Te (space group Pm-3m) by DFT-PBE → ΔHf 0.04 eV per atom; vs measured: Te (amorphous): formation enthalpy = 2.7 kcal/mol (298 K, amorphous precipitate)
MoCoPd₆ (space group No. 194) by DFT-r2SCAN → total magnetic moment per atom 0.00 Bohr magnetons per atom